Computed values

At the SevenNet-0 (machine-learned potential) level, PdCu₅Sn₂ (space group Pm, no. 6) shows a minimum optical phonon frequency ω_min at the Γ point (imaginary modes negative) of 71.12 cm⁻¹.
At the PET-OMat-S (machine-learned potential) level, LiErTa (space group P6₃/mmc, no. 194) shows a minimum optical phonon frequency ω_min at the Γ point (imaginary modes negative) of 37.98 cm⁻¹.
According to LDA, Ga4PN3 (space group P-43m) (at 5 GPa) has a minimum optical phonon frequency ω_min at the Γ point (imaginary modes negative) of 152.3 cm⁻¹.
According to PBE, cadmium tin phosphide (CdSnP₂) (space group P-4m2, no. 115) (at 2 GPa) has a minimum optical phonon frequency ω_min at the Γ point (imaginary modes negative) of 53.73 cm⁻¹.
At the PET-MAD-S 1.6 (machine-learned potential) level, BaBF4I (space group F-43m) shows a minimum optical phonon frequency ω_min at the Γ point (imaginary modes negative) of 44.62 cm⁻¹.
At the PET-OMAD-S (machine-learned potential) level, Ga₆Sb₅Bi (space group P-4m2, no. 115) shows a minimum optical phonon frequency ω_min at the Γ point (imaginary modes negative) of 32.56 cm⁻¹.
According to PBEsol, SiGe₃C₄ (space group P-43m, no. 215) has a minimum optical phonon frequency ω_min at the Γ point (imaginary modes negative) of 209.7 cm⁻¹, an average electronic part of the relative permittivity of 7.781, a mean long-wavelength refractive index of 2.789 and a birefringence n_∥ − n_⊥ relative to the optic axis of 0.000.
According to MACE-MPA-0 (machine-learned potential), RhCd₂ (space group P4/mmm, no. 123) (+1.6% biaxial strain in the (001) plane) has a minimum optical phonon frequency ω_min at the Γ point (imaginary modes negative) of 80.51 cm⁻¹.
According to SevenNet-l3i5 (machine-learned potential), CaZn₃O₄ (space group P3m1, no. 156) has a minimum optical phonon frequency ω_min at the Γ point (imaginary modes negative) of 28.81 cm⁻¹.
At the r2SCAN level, wurtzite gallium arsenide (space group P6₃mc, no. 186) (-0.75% uniaxial strain along [0001]) shows a minimum optical phonon frequency ω_min at the Γ point (imaginary modes negative) of 59.12 cm⁻¹.
At the PET-MAD-S 1.6 (machine-learned potential) level, SiGe (space group Pmma, no. 51) (+3.6% uniaxial strain along [001]) shows a minimum optical phonon frequency ω_min at the Γ point (imaginary modes negative) of 116.7 cm⁻¹.
At the LDA level, BiSbSe₂Te (space group R3m, no. 160) (+2.4% biaxial strain in the (0001) plane, other dimensions held) shows a minimum optical phonon frequency ω_min at the Γ point (imaginary modes negative) of 47.79 cm⁻¹.